Computed values

MnCoNi (space group P3m1)
functional: MEAM (force field)
Voigt–Reuss–Hill shear modulus: 69.65 GPa
E_Hill: 185.3 GPa
C11: 291.2 GPa
C12: 131.9 GPa
C13: 124.8 GPa
C33: 291.2 GPa

C1 N2 Nb1 Ta2 (space group Amm2, no. 38)
functional: MACE-MPA-0 (machine-learned potential)
Voigt–Reuss–Hill shear modulus: 92.58 GPa
E_Hill: 250.5 GPa
Poisson's ratio (Voigt–Reuss–Hill average): 0.353
longitudinal sound speed in the polycrystalline material: 5.866 km s⁻¹
transverse elastic wave velocity in the polycrystal: 2.796 km s⁻¹
θD^el: 414.1 K

Cu₃Ni intermetallic (space group Pm3̄m, no. 221)
functional: PBEsol
Voigt–Reuss–Hill shear modulus: 60.86 GPa
E_Hill: 164.5 GPa
ΔE_mix vs. Fm3̄m Ni and Fm3̄m Cu: 15.92 meV/atom
Poisson's ratio (Voigt–Reuss–Hill average): 0.351
longitudinal sound speed in the polycrystalline material: 5.316 km s⁻¹
transverse elastic wave velocity in the polycrystal: 2.546 km s⁻¹

magnesium iron fluoride MgFeF₄ (space group Cmmm, no. 65)
functional: r2SCAN
Voigt–Reuss–Hill shear modulus: 36.82 GPa
E_Hill: 99.38 GPa
highest spin magnetic moment among all atomic sites: 3.443 μ_B

VPtNi intermetallic (space group Imm2, no. 44)
functional: SevenNet-0 (machine-learned potential)
Voigt–Reuss–Hill shear modulus: 49.20 GPa
E_Hill: 135.9 GPa

Cu4 Ge1 Mn2 S8 Si1 (space group Pm, no. 6)
functional: MACE-MPA-0 (machine-learned potential)
Voigt–Reuss–Hill shear modulus: 25.13 GPa
E_Hill: 67.50 GPa
max. Γ phonon freq. (computed cell): 447.9 cm⁻¹
alloy formation enthalpy from the Pmn21 parent compounds Cu₂MnGeS₄ and Cu₂MnSiS₄: 1.468 meV/atom
Poisson's ratio (Voigt–Reuss–Hill average): 0.343
longitudinal sound speed in the polycrystalline material: 5.180 km s⁻¹

CoNiPd2Ge2Si2 (space group Pm)
functional: SevenNet-0 (machine-learned potential)
Voigt–Reuss–Hill shear modulus: 28.57 GPa
E_Hill: 80.04 GPa
max. Γ phonon freq. (computed cell): 356.4 cm⁻¹
alloy formation enthalpy from the Pm parent compounds CoNi₃Ge₂Si₂ and CoPd₃Ge₂Si₂: 49.71 meV/atom

Pd1 S1 Se1 (space group Pca2₁, no. 29)
functional: PET-OMAD-S (machine-learned potential)
Voigt–Reuss–Hill shear modulus: 20.87 GPa
E_Hill: 53.00 GPa
Poisson's ratio (Voigt–Reuss–Hill average): 0.270
longitudinal sound speed in the polycrystalline material: 3.302 km s⁻¹
transverse elastic wave velocity in the polycrystal: 1.854 km s⁻¹
θD^el: 227.0 K

S1 Se2 Te5 Zn8 (space group Pm, no. 6)
functional: Stillinger-Weber (force field)
Voigt–Reuss–Hill shear modulus: 30.64 GPa
E_Hill: 81.20 GPa
max. Γ phonon freq. (computed cell): 408.8 cm⁻¹
alloy formation enthalpy from the R3m parent compounds Zn₄SeTe₃ and Zn₄SeS₃: 13.51 meV/atom
Poisson's ratio (Voigt–Reuss–Hill average): 0.325
longitudinal sound speed in the polycrystalline material: 4.668 km s⁻¹

lonsdaleite (C) (space group P63/mmc)
functional: Tersoff (force field)
Voigt–Reuss–Hill shear modulus: 572.3 GPa
E_Hill: 1203 GPa
C11: 1239 GPa
C12: 81.61 GPa
C13: 18.74 GPa
C33: 1302 GPa
experimental value: C (cubic, Fd-3m): shear modulus 532.23 GPa (298 K); C (diamond, Fd-3m): Young's modulus 1140 GPa (indenter)

yttrium scandium indium nitride Y₂ScInN₄ (space group R3̄m, no. 166)
functional: PET-OMAD-S (machine-learned potential)
Voigt–Reuss–Hill shear modulus: 101.4 GPa
E_Hill: 253.2 GPa
C11: 323.7 GPa
C12: 100.0 GPa
C13: 87.90 GPa
C33: 311.5 GPa

Pd (space group Fm-3m)
functional: PET-OMat-S (machine-learned potential)
Voigt–Reuss–Hill shear modulus: 36.21 GPa
E_Hill: 101.0 GPa
C11: 178.4 GPa
C12: 149.6 GPa
C44: 65.80 GPa
Poisson's ratio (Voigt–Reuss–Hill average): 0.394
experimental value: shear modulus 43 GPa (polycrystal), Young's modulus 112 GPa (fcc, 298 K), C11 227.1 GPa (fcc, 298 K), C12 176.1 GPa (0 K, adiabatic), C44 71.7 GPa (fcc, 298 K), Poisson's ratio 0.393 (polycrystal, 291 K, cast)

C5 Si4 Sn1 (space group Imm2, no. 44)
functional: PET-OMAD-S (machine-learned potential)
Voigt–Reuss–Hill shear modulus: 142.8 GPa
E_Hill: 343.6 GPa
max. Γ phonon freq. (computed cell): 845.4 cm⁻¹

Ge1 O8 Sn1 Ti2 (space group P1̄, no. 2)
functional: MACE-MPA-0 (machine-learned potential)
Voigt–Reuss–Hill shear modulus: 103.2 GPa
E_Hill: 262.8 GPa
max. Γ phonon freq. (computed cell): 757.8 cm⁻¹
Poisson's ratio (Voigt–Reuss–Hill average): 0.273
longitudinal sound speed in the polycrystalline material: 7.922 km s⁻¹
transverse elastic wave velocity in the polycrystal: 4.425 km s⁻¹

As1 Ga2 In1 P2 (space group Cm, no. 8)
functional: SevenNet-l3i5 (machine-learned potential)
Voigt–Reuss–Hill shear modulus: 35.39 GPa
E_Hill: 88.96 GPa
Poisson's ratio (Voigt–Reuss–Hill average): 0.257
empirical Vickers hardness estimate: 5.344 GPa
longitudinal sound speed in the polycrystalline material: 4.851 km s⁻¹
transverse elastic wave velocity in the polycrystal: 2.775 km s⁻¹

FeCo₄ intermetallic (space group C2/m, no. 12)
functional: SevenNet-0 (machine-learned potential)
Voigt–Reuss–Hill shear modulus: 60.52 GPa
E_Hill: 163.8 GPa
Poisson's ratio (Voigt–Reuss–Hill average): 0.354
longitudinal sound speed in the polycrystalline material: 5.525 km s⁻¹
transverse elastic wave velocity in the polycrystal: 2.629 km s⁻¹
θD^el: 395.2 K

In3AlGaP3As2 (space group Cm)
functional: PET-MAD-S 1.6 (machine-learned potential)
Voigt–Reuss–Hill shear modulus: 34.32 GPa
E_Hill: 87.54 GPa
max. Γ phonon freq. (computed cell): 408.6 cm⁻¹
alloy formation enthalpy from the Cm parent compounds In₃Ga₂P₃As₂ and In₃Al₂P₃As₂: -2.388 meV/atom
Poisson's ratio (Voigt–Reuss–Hill average): 0.275
empirical Vickers hardness estimate: 5.183 GPa

cobalt titanium tin oxide Co₂TiSnO₆ (space group R3, no. 146)
functional: rigid-ion Morse (force field)
Voigt–Reuss–Hill shear modulus: 66.24 GPa
E_Hill: 172.9 GPa
max. Γ phonon freq. (computed cell): 765.3 cm⁻¹
alloy formation enthalpy from the R3̄ parent compounds CoTiO₃ and CoSnO₃: 1.435 meV/atom
Poisson's ratio (Voigt–Reuss–Hill average): 0.305
longitudinal sound speed in the polycrystalline material: 6.421 km s⁻¹

As1 Ca3 N1 (space group Pm3̄m, no. 221)
functional: WC
Voigt–Reuss–Hill shear modulus: 56.94 GPa
E_Hill: 132.3 GPa
C11: 153.0 GPa
C12: 21.23 GPa
C44: 51.63 GPa

chalcopyrite BeSiAs₂
functional: r2SCAN
Voigt–Reuss–Hill shear modulus: 63.45 GPa
E_Hill: 152.3 GPa
C11: 147.0 GPa
C12: 52.66 GPa
C13: 53.20 GPa
C33: 149.4 GPa

lanthanum iron iridium arsenide LaFe₂Ir₂As₁₂ (space group C2/m, no. 12)
functional: PET-OMat-S (machine-learned potential)
Voigt–Reuss–Hill shear modulus: 89.06 GPa
E_Hill: 214.4 GPa
max. Γ phonon freq. (computed cell): 307.1 cm⁻¹

Bi2 Ge1 Te4 (space group R3m, no. 160)
functional: LDA
Voigt–Reuss–Hill shear modulus: 26.83 GPa
E_Hill: 66.30 GPa
C11: 84.66 GPa
C12: 21.71 GPa
C13: 28.50 GPa
C33: 54.75 GPa

Mg3 O8 Si2 Zn1 (space group P3̄m1, no. 164)
functional: PBEsol
Voigt–Reuss–Hill shear modulus: 52.97 GPa
E_Hill: 139.7 GPa
C11: 171.1 GPa
C12: 106.7 GPa
C13: 69.98 GPa
C33: 347.6 GPa

Al4GeO8 (space group C2/m)
functional: MACE-MPA-0 (machine-learned potential)
Voigt–Reuss–Hill shear modulus: 95.36 GPa
E_Hill: 240.9 GPa
Poisson's ratio (Voigt–Reuss–Hill average): 0.263
longitudinal sound speed in the polycrystalline material: 8.765 km s⁻¹
transverse elastic wave velocity in the polycrystal: 4.970 km s⁻¹
θD^el: 758.4 K